## Bi₂In₄S₉ in #11
r²SCAN+rVV10 results
electron effective mass mn* (density of states): 0.65 m_0
NC (300 K): 1.3e+19 cm^-3
energy separation between the two lowest conduction bands: 0.11 eV
hole effective mass: 1.8 m_0
mh* (DOS): 3.1 m_0
effective density of states in the valence band at 300 K: 1.4e+20 cm^-3